At the r2SCAN meta-GGA level, spinel Sn3N4 in Fd-3m shows a highest polar LO phonon frequency of 704 1/cm.
At the r2SCAN meta-GGA level, YSbO4 in P-1, No. 2 shows a highest polar LO phonon frequency of 800 1/cm.
At the r2SCAN meta-GGA level, Cd2Ge2AsP3 in C2, No. 5 shows a highest polar LO phonon frequency of 386 1/cm.
At the r2SCAN meta-GGA level, Sc2(CN2)3 in C2/m shows a highest polar LO phonon frequency of 2265 1/cm.